Computed values

According to RPBE on r²SCAN geometries, Hf on the W site in WSi2 [I4/mmm, tetragonal] (remark: not checked against measurements; may not be converged with the cell's size) has a solution energy of Hf relative to bulk Hf and bulk W of 0.39 eV. According to RPBE on r²SCAN geometries, Ca on the Si site in Ni3Si [Pm-3m, cubic] (remark: not checked against measurements) has a solution energy of Ca relative to bulk Ca and bulk Si of 3.10 eV. At the PBEsol on r²SCAN geometries level, Sc on the Si site in TiSi2 [Cmcm, orthorhombic] (energetically preferred site among the inequivalent ones) (remark: not checked against measurements) shows a solution energy of Sc relative to bulk Sc and bulk Si of 0.82 eV. According to r2SCAN, the Ge interstitial in MoP [P-6m2, hexagonal] (remark: not checked against measurements; it pushes an atom of P off its site) has an E_sol(Ge) vs. bulk Ge of 5.96 eV.